Calculated properties

## ZnInGaO4 in R3m, No. 160, point defect Mn_Zn, ordered approximant, 1e20 defects/cc, each with charge +3 and 2 unpaired e⁻, excl. free-carrier scattering, directional avg.
PBEsol (partly with r2SCAN force constants) + T-matrix and Boltzmann transport results
remark: the same calculation in r2SCAN missed its lab check on dopants that give free carriers; the defect's scattering is probably a little low; leaves out scattering by the defect's spin or reorientation; the real, disordered material conducts heat much less well
phonon heat conductivity at a temperature of 200 K: 24.5 W/m-K
phonon heat conductivity at a temperature of 400 K: 12.0 W/m-K
phonon heat conductivity at a temperature of 600 K: 8.18 W/m-K

## 4H-SiC in #186, manganese substitutional on carbon, 4H polytype, quasi-cubic (k) C site, charge +1, 2 unpaired electrons, Mn relaxed off the site, like an interstitial beside a vacancy, no free-carrier scattering, 1e20 defects/cm³, averaged over directions
PBEsol (partly with r2SCAN force constants) + T-matrix and Boltzmann transport results
remark: the same calculation in r2SCAN missed its lab check on dopants that give free carriers; the defect's scattering is probably a little low; leaves out scattering by the defect's spin or reorientation; from a small supercell, whose images affect the defect strongly
phonon heat conductivity at a temperature of 200 K: 235 W/m-K
phonon heat conductivity at a temperature of 400 K: 105 W/m-K
phonon heat conductivity at a temperature of 600 K: 73.1 W/m-K